Crystal & Symmetry & Method & Remark & Net magnetic moment [μB per atom] \\
\hline
CoF₂MnO₂ & Cmmm & rVV10 & not the ground state & 0.96 \\
Gd₃Si₂ & P4/mbm & LDA & - & 4.37 \\